Simulation summary

crystal & case & functional & remark & binding energy E_b of the carbon 1s level with respect to the vacuum level of the surface without adsorbates (calibrated to one measured line) [eV] \\
\hline
silanol-terminated SiO2 (α-cristobalite, (101) face) with 4.9 single ≡Si–OH sites per nm² & C atom (in C6H19GaN3; bonded to 3 H and N; C-N 1.48 Å; one of 2 alike) of reacted Ga(NMe2)3 (turned into C6H19GaN3 (with H from the slab, on O)), coverage 0.61 per nm² & HSE06 ΔSCF on r2SCAN+rVV10 geometries & its lab check passed, but had no case like this; other products may be lower & 291.94 \\